Calculated properties

[DFT (r2SCAN)] scheelite-type KTcO4 (I41/a), at 300 K: lattice contribution to the thermal conductivity parallel to a = 1.1 W/m·K, κph ∥ b = 1.1 W/m·K
[DFT (r2SCAN)] CaCoLa (P3̄m1): Fermi-level DOS projected onto Ca 3d orbitals (per eV per Ca atom) = 0.50, Fermi-level DOS projected onto La 5d orbitals (per eV per La atom) = 0.71, Fermi-level DOS projected onto La 4f orbitals (per eV per La atom) = 0.057, Fermi-level DOS projected onto Co 3d orbitals (per eV per Co atom) = 0.25